Computed values

Compound; Symmetry; Method; Remark; Surface energy [J/m²]
AlSiAsTe (111) surface; F-43m; DFT (r2SCAN); may be polar; 0.25